DFT results

* Na3Po2Se2Ta in #42: PET-MAD-S 1.6 (machine-learned potential) E_form -0.86 eV per atom
* CaK2O4Sn in #10: optB88-vdW E_form -2.24 eV per atom
* AlGa3AsSb3 in Pmm2: DFT-HSE06 E_form -0.31 eV per atom
* Al3Cu2Ir in #65: optB86b-vdW E_form -0.46 eV per atom
* CuTi2W in #225: PET-OMat-S (machine-learned potential) E_form -0.02 eV per atom
* Li2GeSTe2 in P3m1: PET-OMat-S (machine-learned potential) E_form -0.52 eV per atom
* LiZrIrSn in F-43m: DFT-r2SCAN E_form -0.85 eV per atom
* B19 TiPt in Pmma: RPA@r2SCAN E_form -0.96 eV per atom